Computed values

GGA-PBEsol gives neutral Zr on the In site (Zr_In) in InZr7 [Fm-3m] (32-atom cell, In-rich) a formation energy of 0.91 eV.

HSE12 predicts that Cu4NiPt5 [P4/mmm] has a calculated band gap of 0.00 eV.

rMS-RPBEl predicts that a neutral Ge monovacancy (V_Ge) in AgAl3Ge2La3 [P31m] (27-atom cell, from the pure elements) (remark: doubtful: it includes the strain energy of another functional's geometry) has a formation energy of 1.88 eV.

GGA-PBEsol gives a neutral In interstitial in Sc3Ru2In3 [P31m] (24-atom cell, from the pure elements) a formation energy of 1.67 eV.

GGA-PBEsol gives neutral He in an interstitial position (He_i) in Ga4PtRu2 [I4/mmm] (28-atom cell, from the pure elements) a formation energy of 1.16 eV.

LDA gives a slab cut parallel to the (001) plane of AlNi2Pt6 (about 8 Å thick (on the ordered crystal's own axes), with Ir for the outermost Pt) (remark: doubtful) a net magnetic moment of 0.00 μB per atom.

BEEF-vdW predicts that PdSi2Ti2 [P4/mbm] has a density of states within about 0.4 eV of the Fermi level of 0.622 states/eV per atom.

LDA gives the stannite Cu2GeHgTe4(100) surface (15.3 Å film) a work function of 4.89 eV.

PBEsol+D3(BJ) gives the CaMgS2(001) surface [Cmcm] (13.7 Å film) (remark: doubtful: it includes the strain energy of another functional's geometry) a surface energy of 0.62 J/m².

GGA-PBEsol gives CeGaO3 [R-3c] a volume of 11.5 Å³ per atom.

mBJ predicts that a Bi atom occupying a Ge lattice site (Bi_Ge) in GeO5Sr3 [P-43m] (1 in 4) has a net spin moment of the cell of 1 μB and a largest spin moment on one atom of 0.213 μB.

HSE gives a P atom occupying a S lattice site (P_S) in Ge4SSe3 [P2_1] (1 in 4) (remark: doubtful: it includes the strain energy of another functional's geometry) a substitution energy of 1.62 eV.